{"formula": "ZB gallium arsenide", "case": "hydrogen-selenium pair (H_i–Se_As), charge +1, spin 1/2, about C3v symmetry, nucleus: As with 4 Ga at 2.44 to 2.45 Å, 8.56 Å from the atom with the most spin, mean of 3 alike", "xc": "HSE06 hybrid DFT", "remark": "this charge is never the stable one", "arsenic-75 quadrupolar coupling constant CQ [MHz]": -6.63, "nuclear quadrupole coupling asymmetry η": 0.08, "spin-up minus spin-down electron count in the atom's Voronoi cell [electrons]": 0.011, "local s-channel spin population (PAW-sphere projection) [electrons]": 0.001, "spin-up minus spin-down p occupation in the atom's PAW sphere [electrons]": 0.006}